| Formula | Symmetry | System | Theory | Remark | Result |
|---|---|---|---|---|---|
| monoclinic GeSeS | P2/m | - | rVV10 | - | electronic DOS in a window of about ±0.2 eV centered on the Fermi energy 0.205 states/eV per atom; modulus of rigidity (Hill average) 18.30 GPa; E_Hill 47.39 GPa; VRH Poisson's ratio 0.295 |
| tetragonal Ta2Hf2Ru | I4/mmm | - | PBEsol | without LO-TO splitting | top zone-centre optical mode 188 cm-1 |
| hexagonal ScNi3B2 | P6/mmm | - | LDA (VWN) | - | electronic DOS in a window of about ±0.4 eV centered on the Fermi energy 0.613 states/eV per atom |
| monoclinic Cs2Te5 | C2/m | - | PET-OMat-S (machine-learned potential) | - | incompressibility 10 GPa |
| orthorhombic Ca3ZnO4 | Cmmm | under uniaxial strain of -2.4% in the [001] direction, other dimensions fixed | DD-RSH-CAM | - | theoretical minimum direct band gap 6.353 eV |
| tetragonal MgSc2Zr | P4mm | - | LDA | - | electronic DOS in a window of about ±0.2 eV centered on the Fermi energy 1.277 states/eV per atom; average Fermi velocity 1.971 10⁵ m/s |
| InGa2SbAs2 | Cm | - | LDA | - | atomic volume 25.5 Å^3/atom |
| cubic MgSnF6 | Fm-3m | - | PBEsol | - | theoretical energy band gap 5.00 eV |
| SrMg2H6 | P-31m | -2.25% biaxial strain in the (11-20) plane | PBEsol | - | atomic volume 12.4 Å^3/atom |
| SrCa3Cu2 | P4mm | - | PBEsol | without LO-TO splitting | top zone-centre optical mode 184 cm-1 |
| In4P3Bi | P-43m | - | MACE-MPA-0 (machine-learned potential) | - | atomic volume 29.7 Å^3/atom |
| hexagonal LaCuTe | P-6m2 | - | PBEsol | - | lowest zone-centre optic mode frequency (negative when imaginary) -41.33 cm-1 |
| cubic Cs2RbGaF6 | Fm-3m | - | vdW-DF-cx | - | atomic volume 19.0 Å^3/atom |
| orthorhombic Na3H2F | Immm | - | PBE0-1/3+SOC | - | atomic volume 13.2 Å^3/atom |
| tetragonal SrMgAg5 | I-4m2 | - | PET-OMAD-S (machine-learned potential) | - | atomic volume 19.9 Å^3/atom |
| monoclinic Ca2In3GaTe8 | Pm | - | PBEsol | - | enthalpy of formation -0.65 eV atom⁻¹ |
| Pd5Al | P4/mmm | - | HSE06 | - | theoretical energy band gap 0.00 eV |
| triclinic MgTlAlSeTe3 | P1 | - | HSE06 | - | lowest zone-centre optic mode frequency (negative when imaginary) 51.35 cm-1 |
| monoclinic HfTeSe | C2/m | pressure: 2 GPa | LDA | - | electronic DOS in a window of about ±0.2 eV centered on the Fermi energy 0.189 states/eV per atom |
| Sn2Pt2S7Te | Cm | +5.4% shear strain between [001] and [010] | PET-MAD-S 1.6 (machine-learned potential) | - | lowest zone-centre optic mode frequency (negative when imaginary) 69.93 cm-1 |
| rhombohedral In2B5P3As4 | R3m | - | r2SCAN | - | electronic DOS in a window of about ±0.4 eV centered on the Fermi energy 0.128 states/eV per atom |
| tetragonal YScGa2N4 | P4mm | using the YScIn2N4 cell parameters | HSE06 | - | mean nearest-neighbour distance 2.109 Å; Ga-site bond length averaged over the 6 nearest neighbours 2.304 Å |
| Mg2SSe | P-4m2 | -1.2% uniaxial strain along [001] | PET-MAD-S 1.6 (machine-learned potential) | - | atomic volume 24.4 Å^3/atom |
| cubic ZrPd2Ga | Fm-3m | - | PBEsol | - | enthalpy of formation -0.75 eV atom⁻¹ |
| rhombohedral Te2Se | R3m | ε_biax = -1.2% in the (0001) plane | MN15 | - | theoretical minimum direct band gap 2.001 eV |
| InGa3P2As2 | P3m1 | at 4 GPa | r2SCAN | without LO-TO splitting | top zone-centre optical mode 392 cm-1 |
| monoclinic Ga2InNSbAs | Cm | - | PET-OMAD-S (machine-learned potential) | - | atomic volume 21.4 Å^3/atom |
| cubic LaAu4In | F-43m | - | MACE-MPA-0 (machine-learned potential) | - | modulus of rigidity (Hill average) 13.76 GPa; E_Hill 39.13 GPa; c11 94.33 GPa; c12 77.45 GPa; c44 19.10 GPa; VRH Poisson's ratio 0.421 |
| tetragonal Sr2MnSnO6 | I4/m | - | PET-OMat-S (machine-learned potential) | - | lowest zone-centre optic mode frequency (negative when imaginary) -43.50 cm-1 |
| tetragonal Co3Cu | I4/mmm | - | HSE03 | - | theoretical energy band gap 0.00 eV |
| Ag2CdSnS4 | I-42m | - | r2SCAN | - | theoretical energy band gap 0.64 eV |
| rhombohedral InAl3Sb2As2 | R3m | - | WC | doubtful: the gap is so narrow that the bands may be inverted | m_e* 0.04 m0 |